crystal  method  remark  piezoelectric strain coefficient (d31) [pC/N]  piezoelectric strain coefficient (d32) [pC/N]  piezoelectric strain coefficient (d33) [pC/N]  piezoelectric strain coefficient (d35) [pC/N]
ferroelectric tin hypothiodiphosphate  DFT-r2SCAN  signs depend on the cell's orientation  -6.3  -16.1  64.6  -15.2